DFT results

| Compound | Case | Functional | Remark | Reaction energy with each species adsorbed separately [eV] |
|---|---|---|---|---|
| NH₃* dissociation to NH₂* and H* on the Mo(110) surface at a Cp precoverage of 1.7 nm⁻² | cell cross-section 1.75 nm^2 | optB88-vdW//rev-vdW-DF2 | not checked against measurements | -0.90 |